Calculated properties

monoclinic InGa₄PN₃Sb (Cm)
functional: PET-OMat-S (machine-learned potential)
formation energy: -0.09 eV per atom

tetragonal Ti₂Ge (P4/nmm), neutral Hᵢ center, 24-atom cell, Ti-rich
functional: TM
remark: doubtful: it includes the strain energy of another functional's geometry
formation energy: -0.67 eV

L12 Pt₃In (Pm3̄m), Cd_Pt center, 1 in 24
functional: GGA-PBEsol
density of states within about 0.4 eV of the Fermi level: 0.622 states/eV per atom

Ba3SnCl2 (Immm), (010) surface, 9.9 Å film
functional: PET-OMat-S (machine-learned potential)
surface energy: 0.23 J/m²